* Ga$_{2}$Te$_{3}$ (#9): a fit to the RPA's screening (on r2SCAN's bands) inverse screening length μ 1.15 Å⁻¹
* CaSi$_{6}$N$_{8}$ (#44): r2SCAN magnetic moment per atom 0.0 μB per atom